Mg₃Er [Fm-3m] | HSE06 (remark: doubtful) | frequency of the lowest Γ-point optical mode (negative values denote imaginary frequencies): 159.3 1/cm
ordered Rb₀.₅K₂.₅P [P3m1], (0001)-plane biaxial strain: -0.75% | r²SCAN | frequency of the lowest Γ-point optical mode (negative values denote imaginary frequencies): 52.24 1/cm